[DFT-r2SCAN] demicheleite-(Cl) (BiSCl), neutral Cl vacancy, 24-atom cell: largest spin moment on one atom = 0.146 μB
[PBE+D3(BJ)] Hf2N2ClBr (space group R3m), neutral Hf vacancy (site 2 of 2), 24-atom cell: largest spin moment on one atom = 0.347 μB